hybrid DFT (HSE06) predicts that O_i in amorphous InGaZnO4 with a low mass density of 5.24 g/cm³ (at a site where it rests at charge 0 as a peroxide ion, with O bonded to Ga at 1.99 Å, In at 2.21 Å, and O bonded to Zn at 2.07 Å, In at 2.25 Å, Zn at 2.29 Å) (remark: a learned potential made the glass; not checked against measurements, and a related check on crystals missed; a single hole may be bound too weakly; one site in one model; includes a lasting rearrangement of the glass; a lower form of another sort isn't counted) has a (1-/2-) level's depth below the conduction band minimum of 1.92 eV and a (1-/2-) level relative to the valence band maximum of 0.57 eV.